formula  space group  case  functional  remark  result
Y2RhSn  P21/m  (010) surface, 7.7 Å film  optB88-vdW  -  N(E) within ~0.2 eV of EF 0.733 states/eV per atom
D1a MoNi4  -  (101)-oriented surface, 8.9 Å thick layer  DFT-PBEsol  -  N(E) within ~0.2 eV of EF 1.055 states/eV per atom
tetragonal SrRh2SiGe  #129  -  optB86b-vdW  doubtful  N(E) within ~0.2 eV of EF 0.556 states/eV per atom
RuIrCu  -  (101)-oriented film, ca. 10 Å thick, outermost copper exchanged for rhodium  hybrid DFT (HSE06)  -  N(E) within ~0.2 eV of EF 0.698 states/eV per atom
Zr3Pd5  P4/mmm  -  DFT-PBEsol  -  N(E) within ~0.2 eV of EF 0.541 states/eV per atom; G_VRH 55.54 GPa; Young's modulus (Voigt–Reuss–Hill average) 150.0 GPa; C11 213.9 GPa; C12 161.2 GPa; C13 117.4 GPa
monoclinic Sc3Se2S2  #12  (001)-oriented surface, 19.1 Å thick layer  mTASK  -  N(E) within ~0.2 eV of EF 0.285 states/eV per atom
Zr4RuRh  P4/mmm  (110) surface, 6.9 Å film  hybrid DFT (HSE06)  doubtful  N(E) within ~0.2 eV of EF 0.770 states/eV per atom
monoclinic AgGa4Al3  #12  (010)-oriented surface, 4.3 Å thick layer  hybrid DFT (HSE06)  doubtful  N(E) within ~0.2 eV of EF 0.320 states/eV per atom
rhombohedral Co2Al3  #166  -  DFT (LDA)  -  N(E) within ~0.2 eV of EF 0.733 states/eV per atom; spin polarization near EF -27.75 %; maximum local spin moment 0.664 μ_B
ScRh3  Pm-3m  (311) surface, 4.7 Å film  hybrid DFT (HSE06)  -  N(E) within ~0.2 eV of EF 0.879 states/eV per atom
orthorhombic RuSn4  #68  (110)-oriented surface, 8.2 Å thick layer  hybrid DFT (HSE06)  doubtful  N(E) within ~0.2 eV of EF 0.469 states/eV per atom
orthorhombic La2Ni2Au  #65  (100)-oriented surface, 7.8 Å thick layer  HSEsol  -  N(E) within ~0.2 eV of EF 0.554 states/eV per atom
monoclinic Sc2W2C3  #12  (110)-oriented surface, 9.1 Å thick layer  DFT (r2SCAN)  -  N(E) within ~0.2 eV of EF 0.559 states/eV per atom
orthorhombic Ti4FeNi  #65  -  hybrid DFT (HSE06)  -  N(E) within ~0.2 eV of EF 0.640 states/eV per atom
FeSn  -  (10-11)-oriented film, ca. 8 Å thick, outermost tin exchanged for indium  hybrid DFT (HSE06)  -  N(E) within ~0.2 eV of EF 0.336 states/eV per atom; spin polarization near EF -11.77 %; maximum local spin moment 2.997 μ_B
tetragonal TaNb8  #139  (100)-oriented surface, 19.6 Å thick layer  DFT (LDA)  -  N(E) within ~0.2 eV of EF 1.291 states/eV per atom
tetragonal LaCuCoP2  #119  (100)-oriented surface, 7.9 Å thick layer  HSEsol  -  N(E) within ~0.2 eV of EF 0.327 states/eV per atom
cubic V3Mn  #225  -  DFT (r2SCAN)  -  N(E) within ~0.2 eV of EF 1.023 states/eV per atom; Fermi velocity averaged over the Fermi surface 4.060 10⁵ m/s
V2MoTe6  C2/m  -  HSEsol  -  N(E) within ~0.2 eV of EF 0.223 states/eV per atom
tetragonal MgV2Ir3  #123  (101)-oriented surface, 8.2 Å thick layer  hybrid DFT (HSE06)  -  N(E) within ~0.2 eV of EF 0.445 states/eV per atom
trigonal ordered Hf0.25Zr0.75Sb0.5P0.5  #156  (11-20)-oriented surface, 7.6 Å thick layer  hybrid DFT (HSE06)  -  N(E) within ~0.2 eV of EF 0.405 states/eV per atom
YAgSn  P63mc  -  DFT (r2SCAN)  -  N(E) within ~0.2 eV of EF 0.145 states/eV per atom
ScCo4Sn2Ge4  I-42m  (100) surface, 9.7 Å film  HSEsol  -  N(E) within ~0.2 eV of EF 0.206 states/eV per atom
Ca4Mg  P-421c  (110) surface, 5.0 Å film  hybrid DFT (HSE06)  doubtful  N(E) within ~0.2 eV of EF 0.887 states/eV per atom